Simulation summary

When the (100) surface of rock-salt CdS in Fm-3m is calculated with r2SCAN, the γ_surf is 0.37 J/m^2.
We ran r2SCAN on a ZrTaOs(0 0 1) slab in P4/nmm, #129 and found that its γ_surf is 1.88 J/m^2.